First-principles data

PbGeAs$_{2}$ (space group I$\bar{4}$2d) by DFT (LDA) → softest optical mode frequency at q = 0 (negative if unstable) 34.62 cm^-1
AsSeBr (space group P3m1), lattice parameters set to AsSeCl values by HSE06+D3(BJ) → computed E$_{g}$^dir 1.395 eV